At the r²SCAN level, CuSb3Ta2 (P-4m2, tetragonal) shows a density of states within about 0.2 eV of the Fermi level of 0.536 states/eV per atom.

At the rSCAN level, AgAl2Ta (P4/mmm, tetragonal) shows a density of states within about 0.2 eV of the Fermi level of 0.243 states/eV per atom and a mean Fermi velocity of 6.391 10⁵ m/s.

According to r²SCAN, Al3Co (Cmcm, orthorhombic) has a density of states within about 0.2 eV of the Fermi level of 0.425 states/eV per atom, a shear modulus (Hill average) of 68.78 GPa, a Young's modulus (Hill average) of 176.5 GPa, a Poisson's ratio (Hill average) of 0.283, a longitudinal speed of sound in a polycrystal of 7.240 km/s and a transverse speed of sound in a polycrystal of 3.982 km/s.

At the rev-vdW-DF2 level, Hf2NZr (Cmmm, orthorhombic) shows a density of states within about 0.2 eV of the Fermi level of 0.456 states/eV per atom and a mean Fermi velocity of 3.869 10⁵ m/s.

At the GW (G₀W₀@PBEsol) level, B2 CoGa shows a density of states within about 0.2 eV of the Fermi level of 0.688 states/eV per atom and a mean Fermi velocity of 2.270 10⁵ m/s.

At the PBEsol level, TaMoIr2 (I-4m2) (on the lattice of TaFeIr2) shows a density of states within about 0.2 eV of the Fermi level of 0.785 states/eV per atom and a mean Fermi velocity of 4.719 10⁵ m/s.

At the r2SCAN+SOC level, Au2LaSiZn (I-4m2, tetragonal) (constrained to the LaAu2ZnAl lattice) shows a density of states within about 0.2 eV of the Fermi level of 0.426 states/eV per atom.

At the WC level, Bi2Mg2Zn (P3m1, trigonal) shows a density of states within about 0.2 eV of the Fermi level of 0.181 states/eV per atom.

According to r2SCAN+D3(BJ)-ATM+SOC, InPt2Sc (I-4m2, tetragonal) has a density of states within about 0.2 eV of the Fermi level of 0.324 states/eV per atom and a mean Fermi velocity of 6.461 10⁵ m/s.

At the TM level, Cu3Si2 (R-3m, rhombohedral) (shear strain of +2.25% between the [0001] and [1-100] directions) shows a density of states within about 0.2 eV of the Fermi level of 0.267 states/eV per atom.

At the PBEsol level, orthorhombic tungsten monoboride (+1% strain along the [001] axis, no transverse cell relaxation) shows a density of states within about 0.2 eV of the Fermi level of 0.395 states/eV per atom, a mean Fermi velocity of 6.664 10⁵ m/s, an energy relative to the unstrained cell of 1.801 meV/atom and a uniaxial stress, positive in tension of 5.529 GPa.

At the r2SCAN+SOC level, Mo4W5 (I4/mmm, tetragonal) (under 5 GPa pressure) shows a density of states within about 0.2 eV of the Fermi level of 0.435 states/eV per atom.

According to PBEsol, LaFeAl4Ge2 (R-3m) has a density of states within about 0.2 eV of the Fermi level of 0.550 states/eV per atom, a shear modulus (Hill average) of 47.67 GPa, a Young's modulus (Hill average) of 121.4 GPa, an elastic constant C11 of 151.4 GPa, an elastic constant C12 of 58.33 GPa and an elastic constant C13 of 57.94 GPa.

At the PBEsol+SOC level, Al3La3RhSn2 (P-62m, hexagonal) shows a density of states within about 0.2 eV of the Fermi level of 0.422 states/eV per atom.

According to r²SCAN, Ag2BaGa (R-3m, rhombohedral) has a density of states within about 0.2 eV of the Fermi level of 0.528 states/eV per atom, a mean Fermi velocity of 5.845 10⁵ m/s, a Drude plasma energy (mean over directions) of 5.082 eV, a Drude plasma energy (in the basal plane) of 6.078 eV, a resistivity times mean free path, ρλ (mean over directions) of 15.79 10⁻¹⁶ Ω m² and a resistivity times mean free path, ρλ (in the basal plane) of 11.35 10⁻¹⁶ Ω m².

According to HSE06, Ir2NiPt (I-4m2, tetragonal) (constrained to the Ir2CoNi lattice) has a density of states within about 0.2 eV of the Fermi level of 0.407 states/eV per atom, a spin polarisation near the Fermi level of -1.19 % and a largest spin moment on one atom of 0.912 μB.

At the HISS level, CoNiO2 (R-3m, rhombohedral) (biaxially strained by +3.6% in the (0001) plane) shows a density of states within about 0.2 eV of the Fermi level of 0.079 states/eV per atom, an energy relative to the unstrained cell of 29.55 meV/atom and a mean in-plane stress, positive in tension of 13.34 GPa.

According to r2SCAN+SOC, Mo3N4V (P-6m2, hexagonal) (shear strain of +1.2% between the [0001] and [1-100] directions) has a density of states within about 0.2 eV of the Fermi level of 0.348 states/eV per atom, an energy relative to the unstrained cell of 1.049 meV/atom and a shear stress of 2.928 GPa.

At the LDA level, Sb2Sc3 (R-3m, rhombohedral) shows a density of states within about 0.2 eV of the Fermi level of 0.978 states/eV per atom.

According to WC, Si7Sn (P3m1, trigonal) (uniaxial strain ∥ [1-100]: -0.8%) has a density of states within about 0.2 eV of the Fermi level of 0.102 states/eV per atom.

According to r²SCAN, η-AuSn4 (Ccce) (-1.5% uniaxial strain along [100]) has a density of states within about 0.2 eV of the Fermi level of 0.396 states/eV per atom and a uniaxial stress, positive in tension of -1.173 GPa.

According to WC, Au2In (I4/mcm, tetragonal) has a density of states within about 0.2 eV of the Fermi level of 0.277 states/eV per atom.

At the PBEsol level, BaInMgSn2 (I-4m2, tetragonal) shows a density of states within about 0.2 eV of the Fermi level of 0.363 states/eV per atom, a shear modulus (Hill average) of 14.05 GPa, a Young's modulus (Hill average) of 37.77 GPa, an elastic constant C11 of 63.15 GPa, an elastic constant C12 of 22.73 GPa and an elastic constant C13 of 32.98 GPa.

According to LDA, AsLa2P4Sc3 (Imm2, orthorhombic) has a density of states within about 0.2 eV of the Fermi level of 0.136 states/eV per atom.

At the HSE12 level, TaAu (P4/mmm) shows a density of states within about 0.2 eV of the Fermi level of 0.471 states/eV per atom and a mean Fermi velocity of 8.340 10⁵ m/s.

According to HSE06, Mg2Sn2Sr (I4/mmm, tetragonal) (uniaxial strain ∥ [110]: -1.2%) has a density of states within about 0.2 eV of the Fermi level of 0.248 states/eV per atom, an energy relative to the unstrained cell of 0.635 meV/atom and a uniaxial stress, positive in tension of -0.589 GPa.

According to r²SCAN, Al5As2BiP2 (R3m, rhombohedral) (biaxially strained by -0.5% in the (0001) plane) has a density of states within about 0.2 eV of the Fermi level of 0.054 states/eV per atom, an energy relative to the unstrained cell of 0.581 meV/atom and a mean in-plane stress, positive in tension of -0.771 GPa.

At the HSE06 level, tungsten (W) (P6/mmm, hexagonal) shows a density of states within about 0.2 eV of the Fermi level of 1.099 states/eV per atom and a mean Fermi velocity of 4.006 10⁵ m/s.

According to LDA (VWN), AlSi2Y2 (Immm, orthorhombic) (biaxially strained by -1% in the (001) plane) has a density of states within about 0.2 eV of the Fermi level of 0.482 states/eV per atom.

At the LDA level, MoW3 (Immm, orthorhombic) (biaxially strained by +2% in the (010) plane) shows a density of states within about 0.2 eV of the Fermi level of 0.505 states/eV per atom, a mean Fermi velocity of 7.263 10⁵ m/s, an energy relative to the unstrained cell of 19.86 meV/atom and a mean in-plane stress, positive in tension of 9.951 GPa.

According to mBEEF, Cu4Sn (I4/m, tetragonal) (biaxially strained by -1.6% in the (001) plane) has a density of states within about 0.2 eV of the Fermi level of 0.247 states/eV per atom, an energy relative to the unstrained cell of 4.085 meV/atom and a mean in-plane stress, positive in tension of -2.075 GPa.

At the optB88-vdW level, Nb2PtTi (Ama2, orthorhombic) shows a density of states within about 0.2 eV of the Fermi level of 0.742 states/eV per atom.